Cr1 F6 Sb1 (R-3), in the unit cell of MoSbF6 by PBEsol+U → net magnetic moment 0.4 μB per atom
Al2 Ir3 Mn1 (P-3m1), under an applied pressure of 10 GPa by r2SCAN meta-GGA → net magnetic moment 0.7 μB per atom
H6 Mn1 Na1 Rb2 (P-3m1) by PBEsol+SOC → net magnetic moment 0.2 μB per atom
Au2 V1 (Cmcm), +1.2% isotropic strain within the (010) plane by r2SCAN meta-GGA → net magnetic moment 0.0 μB per atom
Cl4 Mo1 O1 Tl1 (C2), under uniaxial strain of +3% in the [001] direction, other dimensions fixed by TASK → net magnetic moment 0.1 μB per atom
Ir1 Mn3 (I4/mmm), ε_biax = +2.4% in the (001) plane, all other strains zero by r2SCAN meta-GGA → net magnetic moment 2.0 μB per atom
Pb2 Rh2 U1 (I4/mmm) by PBEsol+SOC → net magnetic moment 0.0 μB per atom
N1 Pu1 Te1 (P4/nmm), +1% isotropic strain within the (001) plane by HSE06 hybrid DFT → net magnetic moment 1.2 μB per atom
Co1 Ge1 Mn1 (P6_3/mmc), under uniaxial strain of -2.25% in the [11-20] direction by SOGGA → net magnetic moment 0.9 μB per atom [expt.: unstrained Co1 Ge1 Mn1 (Ni2In type, P63/mmc): saturation moment per atom = 0.92 μB (approximate)]
Ni7 Pt1 (P-6m2), under uniaxial strain of +1.5% in the [11-20] direction by DFT (PBEsol) → net magnetic moment 0.6 μB per atom
Hf1 Ir1 O6 Sr2 (C2/m) by HSE06 hybrid DFT → net magnetic moment 0.1 μB per atom
Eu1 Ga2 Mg5 (Immm) by PBEsol+SOC → net magnetic moment 0.9 μB per atom